First-principles data

PtAl in C2/m
functional: MS-PBEl
volume: 14.5 Å^3/atom

LiCaCO3F in P-6m2, no. 187
functional: GGA-PBEsol
remark: doubtful
hole conductivity effective mass (directional harmonic mean): 1.322 m_0

Al5PAs4 in Imm2, no. 44
functional: GGA-PBEsol
softest optical mode frequency at q = 0 (negative if unstable): 74.24 cm-1
Tr(κ_L)/3 at 300 K: 39.67 W/mK
orientation-averaged phonon thermal conductivity at 300 K for isotopically pure material: 39.67 W/mK
relative permittivity ε_r (electronic contribution, averaged over directions): 9.263
isotropically averaged refractive index n(λ → ∞): 3.043

HfGaAl2 in P4/mmm, no. 123
functional: GGA-PBEsol
volume: 16.5 Å^3/atom

KAg2SbSe3S in Cm
functional: GGA-PBEsol
arithmetic mean of the Voigt and Reuss shear moduli: 8.63 GPa
Young's modulus (Voigt–Reuss–Hill average): 23.34 GPa
Hill-averaged Poisson ratio: 0.352
v_L (polycrystal): 2.759 km/s
shear sound speed (polycrystalline): 1.317 km/s

LaCu4In in F-43m, no. 216
functional: r2SCAN meta-GGA
volume: 16.6 Å^3/atom

Sc2GeTe in R-3m, no. 166
functional: GGA-PBEsol
mean density of states in a window of roughly ±0.2 eV centred on E_F: 0.195 states/eV per atom
mean Fermi velocity ⟨v_F⟩: 5.870 10⁵ m/s
arithmetic mean of the Voigt and Reuss shear moduli: 41.82 GPa
Young's modulus (Voigt–Reuss–Hill average): 105.5 GPa
elastic stiffness c11: 125.3 GPa
elastic stiffness c12: 42.43 GPa

TiZr2S2Se4 in C2/m, no. 12, +2.25% (010) biaxial strain
functional: GFN1-xTB (tight binding)
remark: doubtful: it relaxed to a cell whose proportions differ from the given one's by over 8%; without LO-TO splitting
top zone-centre optical mode: 287 cm-1

Mn2RuC6As6 in P-31m, no. 162
functional: HSE06 hybrid DFT
calculated E_g: 0.56 eV

K2AuCl4 in P4/mmm, no. 123
functional: optB88-vdW
remark: doubtful: a missing or small moment may come from starting with too little spin, or none
mean density of states in a window of roughly ±0.4 eV centred on E_F: 0.332 states/eV per atom

NbW in Fd-3m, no. 227, uniaxial strain ∥ [001]: -1%
functional: PET-OMat-S (machine-learned potential)
E_strain: 1.179 meV atom⁻¹
uniaxial stress (+ tensile, − compressive): -2.218 GPa

Cd2Zn3S5 in R3m, no. 160
functional: DFT-LDA
remark: doubtful: it includes the strain energy of another functional's geometry
formation energy per atom: -0.76 eV/atom

CaO (calcium oxide) in Cmcm, no. 63
functional: DFT-LDA
ΔE relative to the B1 phase: 99.84 meV atom⁻¹

KCaCoH6 in F-43m, no. 216
functional: DFT-LDA
volume: 10.2 Å^3/atom

ScGaN2 in P2/m, no. 10, +2.4% (100) biaxial strain
functional: HSE06 hybrid DFT
length of lattice vector a: 5.230 Å
lattice parameter b: 3.165 Å
lattice parameter c: 7.754 Å
mass per unit volume: 5.537 g cm⁻³
mean nearest-neighbour distance: 2.125 Å
minimum first-shell coordination distance d_min of Ga: 2.097 Å

PtPdIn in C2/m, no. 12
functional: AM05
mean density of states in a window of roughly ±0.2 eV centred on E_F: 0.334 states/eV per atom

alpha-rubidium telluride
functional: HSE06 hybrid DFT
calculated E_g: 2.53 eV
measured: Rb2Te (phase not stated): band gap 3.3 eV

SnGeO2 in P21, no. 4
functional: r2SCAN meta-GGA
highest Gamma-point phonon wavenumber of the calculated cell: 510.1 cm-1
alloy formation enthalpy from the P213 parent compounds SnO and GeO: -8.055 meV atom⁻¹

CoNi2Ge3 in P4/mmm, no. 123
functional: PBEsol+SOC
mean density of states in a window of roughly ±0.2 eV centred on E_F: 0.632 states/eV per atom
largest local magnetic moment (spin contribution): 0.586 μB
maximum absolute local orbital moment: 0.036 μB

Cd5SeTe4 in I-4, no. 82
functional: GGA-PBEsol
formation energy per atom: -0.42 eV/atom

PbSTe in P63mc, no. 186, cell parameters taken from SnSTe
functional: rVV10
mean density of states in a window of roughly ±0.2 eV centred on E_F: 0.898 states/eV per atom

Cs2AgRhCl6 in P-3m1, no. 164, +1% (10-10) biaxial strain
functional: GLLB-SC
calculated minimum direct band gap: 2.871 eV

Ca3AlN3 in P4/mmm, no. 123
functional: MS0
volume: 16.4 Å^3/atom

In5Al3P8 in Cm, no. 8
functional: r2SCAN meta-GGA
hole conductivity effective mass (directional harmonic mean): 0.283 m_0